{"formula": "(110) silicon with a SiO2 overlayer", "case": "Si dangling bond (backed by three Si, a centre of the Pb family) near the interface, 0.9 Å into the Si from interface 1, total charge 0, reaction: Si• + H2S → Si-SH + H", "xc": "RPBE", "remark": "one path at one site in one model; the bonds that change differ from those named; the released atom ends up bonded, not free; not checked against measurements", "saddle-point energy relative to the neutral dangling bond and H2S at infinite separation [eV]": 1.69}